Computed values

crystal; space group; system; method; remark; result
Si; Fd-3m; Ga on Si's site at the Frank partial of interstitial type, Burgers vector 1/3⟨111⟩, line along ⟨110⟩, fault plane (111), core structure: 5/7 ring, with every atom fourfold, one defect per 15.4 Å of line; r2SCAN; -; "nearest-neighbour distance of Ga in the bulk, charge state -1 2.38 Å; Lowdin charge of Ga, bulk defect in charge state -1 -0.26 e"
interstitial Ga impurity in hydrogenated silicon carbonitride dielectric (amorphous SiCN:H, [H] = 39 at.%); -; total cell charge +2, mean over cells of the lowest-energy site; r2SCAN; "this method missed its lab check; the glass is a bond-switching model; charge or spin leaves the guest in some cells"; minimum interatomic distance to Ga 2.04 Å